DFT results

Within r²SCAN, CrTi₂VC₄ (chromium titanium vanadium carbide) (space group C2/m, #12) is found to have a volume of 9.3 Å³ per atom.
Te₂P₂O₉ (space group Cc, #9) (+0.5% strain applied along the [100] axis) was studied in PBEsol (remark: doubtful), where its mean electron mass equals 2.26 electron masses.
ordered AlP₀.₂₅As₀.₇₅ (space group Pc, #7) was studied in PBE+D3 (remark: doubtful), where its mean electron mass equals 0.32 electron masses.
LiCu₇O₄ (lithium copper oxide) (space group P2/m, #10) was studied in MACE-MPA-0+D3(BJ) (machine-learned potential), where its bulk modulus equals 116 GPa.